r2SCAN+rVV10 run on Sr4GaSb (Pmn21) finished: crystallographic density D_x = 4.14 g/cm^3, energy relative to the most stable decomposition products = 15 meV per atom, cohesive energy per atom = 2.97 eV/atom, electronic density of states at the Fermi level N(E_F) = 0.04 per eV per atom
r2SCAN+rVV10 run on hexagonal Bi3Cu2La10Sn3 (No. 189) finished: crystallographic density D_x = 7.45 g/cm^3, energy relative to the most stable decomposition products = 22 meV per atom, cohesive energy per atom = 4.64 eV/atom, electronic density of states at the Fermi level N(E_F) = 0.60 per eV per atom
DFT-r2SCAN run on SrCu6Ga6 (Immm) finished: crystallographic density D_x = 7.63 g/cm^3, energy relative to the most stable decomposition products = 42 meV per atom, cohesive energy per atom = 3.45 eV/atom, electronic density of states at the Fermi level N(E_F) = 0.29 per eV per atom
DFT-r2SCAN run on orthorhombic Gd4NiTe2 (No. 62) finished: crystallographic density D_x = 8.16 g/cm^3, energy relative to the most stable decomposition products = 3 meV per atom, cohesive energy per atom = 4.62 eV/atom, electronic density of states at the Fermi level N(E_F) = 0.67 per eV per atom
DFT-PBEsol run on triclinic N16Zr15 (No. 2) finished: crystallographic density D_x = 7.07 g/cm^3, energy relative to the most stable decomposition products = 2 meV per atom, electronic density of states at the Fermi level N(E_F) = 0.29 per eV per atom
vdW-DF-cx run on rhombohedral BiScTe3 (No. 160) finished: crystallographic density D_x = 6.76 g/cm^3, energy relative to the most stable decomposition products = 23 meV per atom
r2SCAN+rVV10 run on Bi2Se2S (Pnma) finished: crystallographic density D_x = 7.45 g/cm^3, energy relative to the most stable decomposition products = 10 meV per atom, cohesive energy per atom = 3.13 eV/atom
r2SCAN+rVV10 run on monoclinic Al31Bi16FeSb16 (No. 5) finished: crystallographic density D_x = 5.28 g/cm^3, energy relative to the most stable decomposition products = 57 meV per atom, cohesive energy per atom = 3.30 eV/atom
DFT-r2SCAN run on tetragonal Fe5Si3Zr (No. 123) finished: crystallographic density D_x = 6.45 g/cm^3, energy relative to the most stable decomposition products = 13 meV per atom, cohesive energy per atom = 5.18 eV/atom, electronic density of states at the Fermi level N(E_F) = 0.42 per eV per atom
DFT-r2SCAN run on orthorhombic B6CeCr2 (No. 71) finished: crystallographic density D_x = 6.19 g/cm^3, energy relative to the most stable decomposition products = -25 meV per atom, cohesive energy per atom = 5.93 eV/atom, electronic density of states at the Fermi level N(E_F) = 0.32 per eV per atom
DFT-r2SCAN run on orthorhombic CoLaNi4 (No. 65) finished: crystallographic density D_x = 8.42 g/cm^3, energy relative to the most stable decomposition products = 33 meV per atom, cohesive energy per atom = 4.72 eV/atom, electronic density of states at the Fermi level N(E_F) = 0.61 per eV per atom
r2SCAN+rVV10 run on Ca3AsN (Pm-3m) finished: crystallographic density D_x = 3.30 g/cm^3, cohesive energy per atom = 4.22 eV/atom
DFT-HSE06 run on cubic InNbO3 (No. 227) finished: crystallographic density D_x = 5.77 g/cm^3, energy relative to the most stable decomposition products = 87 meV per atom
DFT-r2SCAN run on orthorhombic AgCd2InS4 (No. 31) finished: crystallographic density D_x = 4.77 g/cm^3, energy relative to the most stable decomposition products = 1 meV per atom, cohesive energy per atom = 3.10 eV/atom
r2SCAN+rVV10 run on tetragonal As2CaCo2 (No. 139) finished: crystallographic density D_x = 6.39 g/cm^3, energy relative to the most stable decomposition products = -1 meV per atom, cohesive energy per atom = 4.27 eV/atom, electronic density of states at the Fermi level N(E_F) = 0.44 per eV per atom
HSEsol run on Y7ZnIn8Te16 (Cm) finished: crystallographic density D_x = 5.93 g/cm^3, energy relative to the most stable decomposition products = 60 meV per atom
DFT-r2SCAN run on Pd5Sn2 (P4/mmm) finished: crystallographic density D_x = 10.55 g/cm^3, energy relative to the most stable decomposition products = 26 meV per atom, cohesive energy per atom = 4.35 eV/atom, electronic density of states at the Fermi level N(E_F) = 0.20 per eV per atom
DFT-r2SCAN run on tetragonal Gd4SiTe3 (No. 139) finished: crystallographic density D_x = 7.39 g/cm^3, energy relative to the most stable decomposition products = 42 meV per atom, cohesive energy per atom = 4.86 eV/atom, electronic density of states at the Fermi level N(E_F) = 0.43 per eV per atom
r2SCAN+rVV10 run on tetragonal CdHgSb4Sn2 (No. 82) finished: crystallographic density D_x = 6.27 g/cm^3, energy relative to the most stable decomposition products = 23 meV per atom, cohesive energy per atom = 2.53 eV/atom, electronic density of states at the Fermi level N(E_F) = 0.00 per eV per atom
r2SCAN+U run on tetragonal GaMoO6Sr2 (No. 87) finished: crystallographic density D_x = 5.99 g/cm^3, energy relative to the most stable decomposition products = 17 meV per atom
r2SCAN+rVV10 run on orthorhombic Ag2Se (silver selenide) (No. 62) finished: crystallographic density D_x = 8.18 g/cm^3, energy relative to the most stable decomposition products = 12 meV per atom, cohesive energy per atom = 3.13 eV/atom [measured: Ag2Se (P212121): cohesive energy 2.91 eV per atom (heats of formation); Ag2Se (α, orthorhombic, P212121): density 8.25 g/cm³ (pycnometric)]
DFT-r2SCAN run on hexagonal Sb3SiZr5 (No. 193) finished: crystallographic density D_x = 7.46 g/cm^3, energy relative to the most stable decomposition products = -19 meV per atom, cohesive energy per atom = 5.41 eV/atom, electronic density of states at the Fermi level N(E_F) = 0.42 per eV per atom
DFT-r2SCAN run on B2 NiZn finished: crystallographic density D_x = 8.89 g/cm^3, energy relative to the most stable decomposition products = 11 meV per atom, cohesive energy per atom = 3.28 eV/atom, electronic density of states at the Fermi level N(E_F) = 0.38 per eV per atom
r2SCAN+rVV10 run on orthorhombic Sm2O3 (samarium oxide) (No. 71) finished: crystallographic density D_x = 6.71 g/cm^3, energy relative to the most stable decomposition products = 119 meV per atom [measured: Sm2O3 (phase not stated): density 7.68 g/cm³]
r2SCAN+rVV10 run on tetragonal CaCo2Si3 (No. 139) finished: crystallographic density D_x = 4.50 g/cm^3, energy relative to the most stable decomposition products = 164 meV per atom, cohesive energy per atom = 4.82 eV/atom, electronic density of states at the Fermi level N(E_F) = 0.53 per eV per atom
DFT-r2SCAN run on orthorhombic GeSiZr (No. 63) finished: crystallographic density D_x = 6.06 g/cm^3, cohesive energy per atom = 5.37 eV/atom, electronic density of states at the Fermi level N(E_F) = 0.215 per eV per atom
DFT-r2SCAN run on monoclinic Ni2Y5 (No. 15) finished: crystallographic density D_x = 5.20 g/cm^3, energy relative to the most stable decomposition products = 6 meV per atom, cohesive energy per atom = 4.50 eV/atom, electronic density of states at the Fermi level N(E_F) = 1.12 per eV per atom
DFT-r2SCAN run on Mg17Al11Sn (Cm) finished: crystallographic density D_x = 2.37 g/cm^3, energy relative to the most stable decomposition products = 28 meV per atom, cohesive energy per atom = 2.49 eV/atom, electronic density of states at the Fermi level N(E_F) = 0.31 per eV per atom
DFT-PBEsol run on rock-salt chromium monocarbide finished: crystallographic density D_x = 6.46 g/cm^3, energy relative to the most stable decomposition products = 251 meV per atom, electronic density of states at the Fermi level N(E_F) = 0.92 per eV per atom
DFT-r2SCAN run on tetragonal CuGeZr4 (No. 97) finished: crystallographic density D_x = 7.06 g/cm^3, energy relative to the most stable decomposition products = 28 meV per atom, cohesive energy per atom = 5.53 eV/atom, electronic density of states at the Fermi level N(E_F) = 1.22 per eV per atom
DFT-r2SCAN run on cubic Dy6S8Tm (No. 225) finished: crystallographic density D_x = 7.02 g/cm^3, energy relative to the most stable decomposition products = -6 meV per atom, electronic density of states at the Fermi level N(E_F) = 0.29 per eV per atom
r2SCAN+rVV10 run on rhombohedral F30O6Te7 (No. 148) finished: crystallographic density D_x = 4.57 g/cm^3, energy relative to the most stable decomposition products = 2 meV per atom, cohesive energy per atom = 3.42 eV/atom